DFT results

compound & system & method & net spin magnetization summed over all Ga sites [electrons] & net spin magnetization summed over all Li sites [electrons] & net spin magnetization summed over all O sites [electrons] & net spin magnetization summed over all Si sites [electrons] \\
\hline
β-Ga2O3 & Li_Ga–Si_Ga pair, q = 0, S = 1/2, 4-fold and 4-fold coordinated Ga sites with mean O–Ga distances of 1.84 and 1.84 Å, approximate C1 symmetry & DD-PBE0 on HSE06 geometries & -0.02 & 0.00 & 1.02 & 0.00 \\